Relaxed structures from a DFT study of these cases:
- solid Nb2Sr(dmae)2(C2H6O)2(OEt)10 (C2H6O has SMILES CCO); molecular crystal, an ordered model of a disordered crystal
- gaseous Nb2Sr(dmae)2(C2H6O)2(OEt)10 (C2H6O has SMILES CCO); an ordered model of a disordered crystal

They can include metastable forms, forms that only their symmetry keeps from distorting, and reference structures, such as a clean host or a free molecule. Many lattices were held, and may come from another functional.

The crystal (Nb2SrC32H82N2O14), relaxed in rev-vdW-DF2 with the lattice free:
{"group": "Pbcn", "cell": {"a": 14.543, "b": 16.401, "c": 19.603}, "sites": [["C", "8d", 0.0043, 0.3289, 0.3546], ["C", "8d", 0.0158, 0.2636, 0.8665], ["C", "8d", 0.031, 0.2128, 0.0763], ["C", "8d", 0.101, 0.2189, 0.8407], ["C", "8d", 0.1104, 0.0031, 0.9343], ["C", "8d", 0.1136, 0.0094, 0.3572], ["C", "8d", 0.121, 0.4651, 0.6696], ["C", "8d", 0.1268, 0.4671, 0.9933], ["C", "8d", 0.133, 0.0081, 0.1273], ["C", "8d", 0.1404, 0.4508, 0.7449], ["C", "8d", 0.1452, 0.4746, 0.9171], ["C", "8d", 0.1466, 0.0796, 0.65], ["C", "8d", 0.1479, 0.2674, 0.15], ["C", "8d", 0.1763, 0.2885, 0.2226], ["C", "8d", 0.1926, 0.3125, 0.5116], ["C", "8d", 0.2148, 0.2298, 0.4805], ["H", "8d", 0.0068, 0.3595, 0.1947], ["H", "8d", 0.0168, 0.3719, 0.1044], ["H", "8d", 0.026, 0.2862, 0.6764], ["H", "8d", 0.0272, 0.2224, 0.6025], ["H", "8d", 0.0362, 0.3158, 0.8985], ["H", "8d", 0.0425, 0.1978, 0.4276], ["H", "8d", 0.0503, 0.488, 0.6628], ["H", "8d", 0.0507, 0.2526, 0.0326], ["H", "8d", 0.0518, 0.0301, 0.4567], ["H", "8d", 0.0521, 0.0183, 0.8331], ["H", "8d", 0.0712, 0.1561, 0.0732], ["H", "8d", 0.0722, 0.0137, 0.0942], ["H", "8d", 0.0779, 0.315, 0.3602], ["H", "8d", 0.079, 0.4757, 0.889], ["H", "8d", 0.0805, 0.1686, 0.806], ["H", "8d", 0.0855, 0.1023, 0.6772], ["H", "8d", 0.0859, 0.4809, 0.5119], ["H", "8d", 0.0879, 0.409, 0.7662], ["H", "8d", 0.0888, 0.4105, 0.0041], ["H", "8d", 0.1032, 0.0684, 0.9469], ["H", "8d", 0.1232, 0.3323, 0.4963], ["H", "8d", 0.1279, 0.4079, 0.6407], ["H", "8d", 0.1351, 0.4907, 0.2731], ["H", "8d", 0.1392, 0.1914, 0.884], ["H", "8d", 0.143, 0.3458, 0.2401], ["H", "8d", 0.1599, 0.1199, 0.606], ["H", "8d", 0.1666, 0.183, 0.5006], ["H", "8d", 0.1683, 0.4894, 0.1477], ["H", "8d", 0.1717, 0.3165, 0.1147], ["H", "8d", 0.1736, 0.0203, 0.4581], ["H", "8d", 0.1742, 0.0225, 0.8353], ["H", "8d", 0.1793, 0.0657, 0.21], ["H", "8d", 0.1807, 0.467, 0.4057], ["H", "8d", 0.1835, 0.2106, 0.1358], ["H", "8d", 0.1919, 0.4654, 0.0221], ["H", "8d", 0.1929, 0.0295, 0.0974], ["H", "8d", 0.1948, 0.3095, 0.5677], ["H", "8d", 0.2056, 0.0838, 0.685], ["H", "8d", 0.2151, 0.2902, 0.9949], ["H", "8d", 0.2423, 0.3589, 0.4943], ["H", "8d", 0.2486, 0.2015, 0.7237], ["N", "8d", 0.0486, 0.2528, 0.142], ["Nb", "8d", 0.2347, 0.1609, 0.3318], ["O", "8d", 0.1166, 0.0937, 0.3401], ["O", "8d", 0.1188, 0.0609, 0.1845], ["O", "8d", 0.1531, 0.2243, 0.2678], ["O", "8d", 0.16, 0.2725, 0.8049], ["O", "8d", 0.1987, 0.4091, 0.8935], ["O", "8d", 0.2075, 0.2322, 0.4088], ["O", "8d", 0.2289, 0.4165, 0.7552], ["Sr", "4c", 0, 0.1478, 0.25]]}

A free molecule (32 C, 82 H, 2 N, 2 Nb, 14 O and 1 Sr atoms), relaxed in rev-vdW-DF2:
133
pbc="F F F"
H -0.457 -1.004 2.761
H 0.356 2.778 -0.998
H -7.1 -2.782 -1.458
H -6.016 -3.966 -0.676
H -5.488 -3.114 -2.152
H -6.861 -0.991 3.418
H -6.329 -0.48 5.045
H -5.849 0.465 3.608
H -5.73 -5.844 1.921
H -5.624 -4.063 2.074
H -4.832 -5.112 3.281
H -0.501 -4.386 5.036
H 0.428 -3.224 4.051
H -0.676 -4.389 3.256
H 7.319 -1.061 -2.362
H 6.262 -0.348 -3.611
H 5.771 -1.849 -2.779
H 6.701 3.801 -0.626
H 6.049 5.397 -0.158
H 5.598 3.939 0.769
H 5.937 2.219 -5.523
H 5.721 2.374 -3.753
H 4.922 3.529 -4.854
H 0.464 5.036 -4.391
H -0.472 4.005 -3.275
H 0.739 3.269 -4.369
H 0.646 1.297 5.42
H -0.847 0.597 4.733
H 0.009 1.896 3.861
H -1.027 5.38 1.215
H 0.541 4.776 0.607
H -0.337 3.863 1.862
H -4.832 0.852 1.387
H -3.924 1.96 0.324
H -4.353 2.469 1.982
H 4.689 1.665 1.114
H 3.781 0.557 2.177
H 4.084 2.24 2.697
H -5.55 -0.922 -0.896
H -6.006 -1.787 0.598
H -4.964 -2.416 4.276
H -3.94 -0.964 4.427
H -3.256 -5.963 1.515
H -4.055 -4.924 0.299
H -2.641 -3.311 4.336
H -1.578 -2.133 5.155
H 6.055 0.932 -1.447
H 5.636 -0.581 -0.598
H 4.843 4.542 -2.164
H 3.73 4.641 -0.773
H 3.501 1.672 -5.78
H 4.307 0.508 -4.687
H 2.576 4.465 -3.189
H 1.402 5.227 -2.081
H 1.969 0.358 3.492
H 1.137 -0.93 4.389
H -2.182 3.375 0.218
H -1.329 4.312 -1.028
H -2.86 0.706 2.94
H -1.935 1.791 1.878
H 2.643 3.102 0.844
H 1.72 1.994 1.883
H -0.47 -3.745 -1.032
H -0.933 -4.366 0.573
H 0.742 -1.021 -3.704
H 1.148 0.606 -4.31
H 3.612 -2.852 0.727
H 2.644 -1.669 1.675
H 3.46 -1.146 0.171
H 2.661 -1.851 -1.939
H 2.731 -3.591 -1.476
H 1.205 -2.876 -2.081
H -3.479 0.506 -3.059
H -2.635 1.513 -1.83
H -3.393 -0.033 -1.342
H -2.436 -2.097 -1.984
H -2.433 -1.646 -3.729
H -0.918 -2.16 -2.924
H 0.928 -3.126 1.633
H 1.505 -4.347 0.456
H -0.838 1.563 -3.187
H -1.277 0.349 -4.429
O -4.096 -2.118 -0.078
O -4.397 -1.547 2.502
O -2.951 -3.941 1.737
O -1.748 -1.9 3.11
O 4.208 0.147 -1.88
O 4.329 2.742 -1.314
O 3.068 1.885 -3.781
O 1.674 3.196 -1.822
O 0.362 -0.45 2.515
O -0.478 2.488 -0.49
O -2.313 -0.085 1.098
O 2.248 1.229 0.038
O -1.19 -2.328 0.289
O 1.303 0.346 -2.259
C -6.049 -3.005 -1.212
C -6.028 -0.552 3.988
C -5.075 -5.007 2.212
C -0.539 -3.747 4.139
C 6.271 -0.877 -2.646
C 5.813 4.324 -0.239
C 5.219 2.476 -4.728
C 0.516 4.145 -3.743
C 0.148 0.998 4.484
C -0.46 4.472 0.953
C -4.039 1.613 1.362
C 3.856 1.599 1.829
C -5.459 -1.89 -0.361
C -4.777 -1.409 3.851
C -3.802 -5.01 1.375
C -1.69 -2.755 4.243
C 5.57 -0.057 -1.573
C 4.623 4.111 -1.165
C 3.998 1.567 -4.796
C 1.601 4.32 -2.688
C 0.976 -0.043 3.745
C -1.184 3.682 -0.128
C -2.735 1.024 1.886
C 2.56 2.044 1.163
C -0.454 -3.515 0.052
C 0.651 0.062 -3.484
C 2.931 -1.975 0.658
C 2.1 -2.674 -1.475
C -2.845 0.48 -2.144
C -1.856 -1.605 -2.777
C 0.973 -3.372 0.56
C -0.808 0.488 -3.426
N 1.721 -2.296 -0.109
N -1.578 -0.218 -2.389
Nb -2.857 -2.024 1.407
Nb 2.883 1.559 -1.869
Sr 0.003 -0.053 -0.053

A free molecule (32 C, 82 H, 2 N, 2 Nb, 14 O and 1 Sr atoms), relaxed in rev-vdW-DF2:
133
pbc="F F F"
H 0.473 1.903 2.287
H 0.295 0.416 -2.943
H -7.235 0.979 1.129
H -6.103 -0.327 0.679
H -5.726 1.366 0.257
H -3.39 4.112 5.328
H -3.595 5.783 4.727
H -4.85 4.552 4.404
H -5.168 0.472 6.623
H -4.912 1.662 5.311
H -3.803 1.623 6.707
H 0.831 2.13 6.354
H 1.474 1.541 4.798
H 0.012 0.786 5.504
H 5.8 -5.055 -0.724
H 4.434 -5.37 -1.828
H 4.135 -5.149 -0.083
H 5.422 -0.543 -6.226
H 5.767 -1.902 -5.118
H 4.198 -1.818 -5.959
H 3.561 -5.826 -4.813
H 4.153 -4.237 -4.239
H 3.139 -4.335 -5.702
H -0.487 -1.308 -6.596
H -1.115 -0.564 -5.1
H -0.439 -2.222 -5.059
H 2.804 4.654 1.512
H 1.083 4.375 1.903
H 1.702 3.974 0.279
H -0.003 3.926 -4.053
H 1.205 2.613 -3.952
H 0.726 3.496 -2.478
H -3.315 2.75 -1.159
H -2.926 4.458 -0.805
H -3.784 3.459 0.409
H 4.919 0.018 -1.394
H 4.392 0.602 0.206
H 4.979 1.767 -1.017
H -5.514 1.949 2.688
H -5.939 0.267 3.132
H -1.971 4.529 3.279
H -3.438 4.978 2.366
H -3.019 -0.666 6.028
H -4.128 -0.637 4.627
H -1.257 2.909 5.226
H 0.18 3.702 4.521
H 5.186 -2.964 -2.009
H 4.947 -2.765 -0.253
H 3.622 0.28 -4.677
H 5.203 0.2 -3.853
H 1.202 -5.138 -4.311
H 2.219 -5.051 -2.843
H 1.819 -1.345 -5.641
H 1.181 0.323 -5.69
H 3.153 2.171 1.278
H 2.56 2.585 2.901
H -1.605 2.557 -2.674
H -1.14 1.697 -4.158
H -1.358 3.752 1.013
H -0.88 3.036 -0.54
H 3.017 1.254 -2.484
H 2.476 1.834 -0.895
H -1.287 -2.383 2.791
H -1.194 -1.232 4.149
H -0.773 -3.669 -0.971
H -0.419 -3.524 -2.712
H 3.238 -2.123 2.56
H 2.842 -0.441 2.061
H 3.104 -1.697 0.815
H 1.502 -3.4 0.467
H 1.526 -3.887 2.202
H -0.017 -3.447 1.406
H -2.89 0.301 -2.009
H -3.606 0.239 -0.37
H -4.248 -0.829 -1.667
H -3.219 -1.621 1.041
H -3.807 -2.783 -0.204
H -2.18 -2.976 0.519
H 1.061 -0.511 3.442
H 1.003 -2.244 3.891
H -1.727 -1.432 -2.848
H -2.731 -2.834 -2.365
O -4.092 0.533 2.257
O -3.285 2.992 2.87
O -2.524 0.667 4.541
O -0.704 2.257 3.342
O 3.234 -2.964 -1.368
O 3.862 -1.265 -3.332
O 1.707 -3.242 -3.693
O 1.276 -0.537 -3.814
O 1.201 1.656 1.622
O -0.328 0.985 -2.375
O -1.738 1.72 0.801
O 2.221 -0.189 -1.219
O -1.289 -0.388 2.254
O 0.438 -2.078 -1.493
C -6.17 0.715 1.025
C -3.766 4.72 4.491
C -4.405 0.999 6.028
C 0.549 1.736 5.364
C 4.746 -4.811 -0.934
C 4.982 -1.218 -5.474
C 3.302 -4.761 -4.7
C -0.331 -1.223 -5.508
C 1.95 3.976 1.353
C 0.358 3.089 -3.434
C -3.004 3.448 -0.367
C 4.405 0.837 -0.87
C -5.456 0.893 2.357
C -3.061 4.344 3.194
C -3.516 0.001 5.297
C -0.342 2.731 4.631
C 4.584 -3.313 -1.147
C 4.406 -0.416 -4.314
C 2.052 -4.604 -3.843
C 1.057 -0.669 -5.211
C 2.287 2.57 1.828
C -0.758 2.082 -3.192
C -1.671 3.026 0.237
C 2.988 0.995 -1.407
C -0.844 -1.421 3.117
C -0.642 -2.942 -1.799
C 2.693 -1.502 1.814
C 1.056 -3.21 1.452
C -3.33 -0.36 -1.248
C -2.918 -2.234 0.181
C 0.676 -1.496 3.131
C -1.918 -2.146 -2.032
N 1.256 -1.802 1.814
N -2.341 -1.37 -0.856
Nb -2.364 1.285 2.693
Nb 2.186 -1.785 -2.492
Sr -0.024 -0.041 0.028
